First-principles data

Task: estimate the DFT (r2SCAN) result for Y2Cu2Ag (P4/mbm).
Answer: resistivity times mean free path along worst axis 15.1 ×10⁻¹⁶ Ω m²

Q: What does DFT (r2SCAN) give for CrCo3Ni12 (P4/mmm)?
A: The resistivity times mean free path along worst axis is 17.5 ×10⁻¹⁶ Ω m² and the spin polarisation of current is 23 %.

Q: What does DFT (r2SCAN) give for Zn5Ga7 (C2/m)?
A: The resistivity times mean free path along worst axis is 17.1 ×10⁻¹⁶ Ω m².

Q: What does DFT (r2SCAN) give for Ta4NiSi (P4/mcc)?
A: The resistivity times mean free path along worst axis is 27.2 ×10⁻¹⁶ Ω m².